Computed values

When the (001) surface of intermetallic BaZnIn (C2/m) is calculated with r2SCAN, the work function φ is 2.1 eV.
When YRhO3 (Pnma) is calculated with PBEsol, the modulus of rigidity (G) is 74 GPa and the tensile modulus is 198 GPa.
We ran an optimally tuned hybrid (PBE-based, with a spin-orbit correction) on yttrium tantalum oxide (YTa3O9) (P21) and found that its min. direct gap minus E_g (optimally tuned hybrid DFT) is 0.16 eV.
When the (100) surface of Zr4Al3Ge (Pmm2) is calculated with r2SCAN, the surface formation energy is 1.9 J m⁻².
When zirconium tin oxide (Zr3SnO8) (P2) is calculated with an optimally tuned hybrid with spin-orbit coupling, the computed VBM–CBM gap is 5.8 eV.
We ran r2SCAN+rVV10 on SiC6As2H18Cl4 (P21/c) and found that its formation energy per atom is -0.4 eV/atom.
We ran r2SCANh on Hg2AuAlSe4 (I-42m) and found that its magnetization M is 0.0 μ_B/atom.
We ran r2SCAN on Mo3C2 (R-3c) and found that its formation energy per atom is -0.1 eV/atom. In the lab, Mo3C2 (phase not stated) shows a formation enthalpy of -64 kJ/mol.
We ran r2SCAN on the (101) surface of tantalum cobalt silicide (TaCoSi) (Pnma) (no spin) and found that its work function φ is 4.2 eV.
We ran RPBE on the (001) surface of calcium palladium telluride (CaPd5Te) (P4/mmm) and found that its ΔE_H (RPBE) is -0.57 eV, its ΔE_S (RPBE) is -1.242 eV and its RPBE adsorption energy of H relative to that of S is 0.67 eV.
We ran r2SCAN on titanium platinum oxide (Ti18Pt42O) (C2/m) (no spin) and found that its formation energy per atom is -0.8 eV/atom.
We ran PBEsol on the (01-15) surface of intermetallic Ba2Ca2Al15 (R-3m) and found that its surface formation energy is 0.7 J m⁻².
When ZnReB4C16N16 (P-3m1) is calculated with r2SCAN+rVV10, the formation energy per atom is 0.2 eV/atom.
We ran r2SCAN on NaNbO3 (phase Q) and found that its magnetization M is 0.0 μ_B/atom.
We ran HSE06 on La2CoO4 (P42/ncm) and found that its formation energy per atom is -2.9 eV/atom.
We ran RPBE on the (210) surface of HfMoSi (Pnma) and found that its ΔE_H (RPBE) is -0.894 eV, its ΔE_CO* (RPBE) is -1.89 eV and its RPBE adsorption energy difference ΔE_H − ΔE_CO is 1.00 eV.
We ran r2SCAN on the (01-13) surface of intermetallic Cu6ZnAl3 (P3m1) (remark: perhaps lowered by a distortion) and found that its surface formation energy is 0.7 J m⁻².
When barium chromium oxide (Ba3CrO5) (I4/mcm) is calculated with r2SCAN, the volume is 17 Å³ per atom.
When monoclinic KGdW2O8 is calculated with r2SCAN, the computed VBM–CBM gap is 4.2 eV. Experimentally, KGdW2O8 (C2/c) has a band gap of 4.05 eV.
When Cu2ZnSiTeSe3 (P1) is calculated with r2SCAN, the modulus of rigidity (G) is 31 GPa and the tensile modulus is 79 GPa.
When radium titanium oxide (Ra4Ti3O10) (Fmm2) is calculated with HSE06, the computed minimum direct band gap is 4.50 eV and the computed band gap in the presence of spin-orbit coupling is 4.23 eV.
When the (11-20) surface of intermetallic Cu2AgSn (P63/mmc) (slab: large) is calculated with r2SCAN, the H2O adsorption energy (r2SCAN) is -0.36 eV, the NH3 adsorption energy (r2SCAN) is -0.68 eV and the ΔE_ad(H2O) − ΔE_ad(NH3) from DFT with r²SCAN is 0.322 eV.
We ran r2SCAN on intermetallic Gd2Zn (I4/mmm) and found that its largest local moment is 7.41 Bohr magnetons, its μ_0M_s is 2.33 T, its absolute value of the spin polarization at E_F is 29 % and its min(E_non-FM) − E_FM is 23 meV per magnetic atom.
When the (114) surface of intermetallic La3Pd4Zn4 (Immm) is calculated with PBEsol, the work function φ is 3.4 eV.
We ran r2SCAN on magnesium aluminum oxide (MgAl2O4) (P21/c) and found that its magnetization M is 0.0 μ_B/atom.
When Se on Zr's site in Er4Zr3O12 (P-1) is calculated with r2SCAN, against HSE06's band edges (remark: 4f levels left out), the E_C − E_D is 4.42 eV, the acceptor level above the VBM is 3.55 eV and the ionisation energy of the defect's deepest level with respect to the closer band edge is 2.30 eV.
When scandium titanium nitride (ScTiN2) (R-3m) is calculated with r2SCAN+rVV10, the modulus of rigidity (G) is 196 GPa and the tensile modulus is 470 GPa.
When the (001) surface of intermetallic Y3Ir3Al (Cmcm) is calculated with learned potential, on a structure that it relaxed and DFT didn't, the MLIP adsorption energy of H (MLIP-relaxed structure, no DFT relaxation) is -1.23 eV.
We ran r2SCAN on intermetallic Mg6AgIn3 (P21/m) and found that its ρ is 4.59 g cm⁻³, its formation energy with respect to competing phases is 36 meV per atom, its E_coh is 2.14 eV/atom and its electronic density of states at the Fermi level N(E_F) is 0.36 per eV per atom.
We ran r2SCAN on the (10-10) surface of intermetallic Ti2MnFe3 (P63/mmc) and found that its work function φ is 4.0 eV.
We ran HSE06 on rubidium indium sulfide (Rb4In2S5) (P-1) and found that its computed VBM–CBM gap is 3.1 eV.
We ran r2SCAN on intermetallic RhAl2 (Fd-3m) and found that its volume is 15 Å³ per atom.